| formula | space group | case | method | formation energy per atom [eV atom⁻¹] | experiment |
|---|---|---|---|---|---|
| SrSnNbN3 | P21/c | - | r2SCAN | -0.9 | - |
| KCuCl3 (potassium copper trichloride) | Ibam | - | r2SCAN+U | -1.3 | KCuCl3 (P21/c): formation enthalpy -667 kJ/mol (single crystal, 298.15 K) |
| SmHoMn2Fe2Ge2C2 | Cm | - | r2SCAN | -0.4 | - |
| silver zinc platinum sulfide Ag2ZnPtS4 | P3m1 | - | r2SCAN+rVV10 | -0.3 | - |
| CoPt4Al3 intermetallic | I4/mmm | - | r2SCAN | -0.8 | - |
| gold zirconium titanium oxide Au2ZrTiO5 | P-1 | - | r2SCAN+U | -2.3 | - |
| SrBC2 | Pnma | - | r2SCAN+rVV10 | -0.3 | - |
| PdPt7 intermetallic | Fm-3m | spin-unpolarized | r2SCAN | 0.0 | - |